According to r²SCAN+rVV10, a 6-atom Ta cluster on graphene (unreacted with the surface) (remark: this method missed its lab check) has an energy of the heaped or upright form less the flat-lying form of -3.07 eV. At the B2GP-PLYP-D3(BJ)//ωB97X-D3(BJ) level, the electron-attachment-induced cleavage of vapor-phase NO3 into neutral NO2 and the atomic oxygen anion (parent molecule: the neutral radical of the nitrato ligand) (remark: not checked against measurements) shows a thermodynamic energy threshold E_thr at 0 K of 0.50 eV. At the HISS + transition-state theory with a kT/h prefactor level, O vacancy in the vicinity of the a-SiO2/a-HfO2 interface (2.7 Å into the amorphous HfO2 from interface 1, total charge +2, reaction: H in the O vacancy + H on a nearby anion → the vacancy + H2) (remark: one path at one site in one model; not checked against measurements) shows a log10(k_forward [s⁻¹]), ZPE included, at 125 °C of -3.3, a log10(k_forward [s⁻¹]), ZPE included, at 400 °C of 3.6, a log10 of the ZPE-corrected reverse rate constant in s⁻¹ at 125 °C of 10.5 and a log10 of the ZPE-corrected reverse rate constant in s⁻¹ at 400 °C of 11.7. At the HSE06 level, Cr_{Al} in corundum (Al2O3) (net spin 4 μB at charge -1 and 5 μB at charge -2) (remark: such barriers missed their lab check, and real ones can be far lower) shows a classical activation energy for electron capture at charge -1, from the CC diagram of 0.33 eV. According to ωB97M-V//ωB97X-D3(BJ), the reaction ZnBrI⁺(g) → ZnI(g) + Br⁺(g) (remark: not checked against measurements) has a dissociation energy D_0 of 5.63 eV. According to r2SCAN, an O atom (bonded to 1 In, 1 Ga and 2 Zn; 2.97 Å from the defect) at an O vacancy holding one H (charge +1; as H on metal; the missing O was bonded to 1 Ga and 2 Zn; nearest metals Ga at 1.7 Å, Zn at 2.2 Å, Zn at 2.3 Å, Ga at 3.2 Å and Ga at 3.4 Å) in amorphous InGaZnO4 (remark: such values missed their lab check; a learned potential made the glass) has a ¹⁷O quadrupole coupling constant (C_Q) of -2.91 MHz and an asymmetry parameter η of the electric field gradient tensor of 0.48. According to DD-RSH-CAM, S_{O} in ordered Hf0.5Zr0.5O2 in P-1 (an ordered alloy, on the 2i site with 1 Hf + 2 Zr + 1 O neighbours at a mean 2.20 Å) (remark: this charge state isn't settled) has a dNN(S–O) at q = +6 of 1.49 Å, an off-centre displacement of the S atom at charge +6 of 1.31 Å, a dNN(S–O) at q = +4 of 1.59 Å, an off-centre displacement of the S atom at charge +4 of 1.92 Å, a dNN(S–O) at q = +2 of 1.67 Å and an off-centre displacement of the S atom at charge +2 of 1.41 Å. At the rev-vdW-DF2//r²SCAN+rVV10 level, MoO2Cl2 adsorbed on a full inhibitor layer of aniline (bound by aniline → C6H6N* + ½ H2; 2.0 per nm²), less one molecule per cell, on bare Co(0001) surface (1.47 nm² cell) (remark: not checked against measurements) shows a non-dissociative adsorption energy (negative if bound) of -2.66 eV. At the scalar-relativistic MP2 level, a neutral C atom interacting with a neutral Sc atom in vacuum (lowest electronic state found, head-on collision, by centre-of-mass energy) (remark: not checked against measurements) shows a minimum internuclear distance at a collision energy of 1 eV of 1.312 Å, a minimum internuclear distance at a collision energy of 3 eV of 1.242 Å, a minimum internuclear distance at a collision energy of 10 eV of 1.097 Å, a minimum internuclear distance at a collision energy of 30 eV of 0.924 Å, a minimum internuclear distance at a collision energy of 100 eV of 0.718 Å and a minimum internuclear distance at a collision energy of 300 eV of 0.523 Å. At the rev-vdW-DF2 level, the WCl6/C54-TiSi2(001) adsorption system with a bare substrate (coverage 0.64 per nm², intact) (remark: the thin slab distorts; the surface is metastable, as it has a lower form; at best metastable, as a reacted form is lower in r2SCAN+rVV10) shows a minimum Cl-Ti distance between adsorbate Cl and surface Ti of 2.40 Å. According to DD-PBE0 on HSE06 geometries, Cl on O's site in monoclinic ZrO2 in P21/c (charge 0, spin 1/2, on the O site with 3 Zr at a mean 2.09 Å, about C1 symmetry, nucleus: Zr with 7 O at 2.03 to 2.32 Å, 4.02 Å from the atom with the most spin) (remark: hardly checked against measurements for such a metal; the orbital term is left out, and may be large; the isotropic part lacks core polarization) has an axial hyperfine parameter b of ⁹¹Zr (defined by A∥ = a + 2b) of 0.84 MHz. At the B2GP-PLYP-D3(BJ)//ωB97X-D3(BJ) level, the gas-phase dissociative electron attachment e⁻ + YOBr → YBr⁻ + O (remark: not checked against measurements) shows a thermodynamic energy threshold E_thr at 0 K of 6.11 eV.